Li2MgH4 (space group Fd-3m) (temperature: 600, bands: hse06, carriers: holes, doping: 21) was studied in AMSET (r²SCAN's bands fitted to HSE06's, with spin-orbit coupling), where its Fröhlich scattering fraction for holes in the impurity-free crystal at 600 K equals 56 %, its polar optical phonon scattering rate of holes in the pure crystal at 600 K equals 103.4 per ps and its Seebeck coefficient α from AMSET at a p-type doping level of 10²¹ cm⁻³ and 600 K equals 203 uV/K.
Within AMSET without the carriers' screening of phonons (r²SCAN's bands fitted to HSE06's, with spin-orbit coupling), SnGeTe2 (space group R3m) (temperature: 600, bands: hse06, carriers: holes, doping: 19) is found to have a Fröhlich scattering fraction for holes in the impurity-free crystal at 600 K of 73 %, a polar optical phonon scattering rate of holes in the pure crystal at 600 K of 42.3 per ps, an electrical conductivity σ computed with AMSET for 10¹⁹ cm⁻³ hole doping at 600 K of 221 S/cm and a p-type Seebeck coefficient S (10¹⁹ cm⁻³, 600 K, AMSET) of 288 uV/K.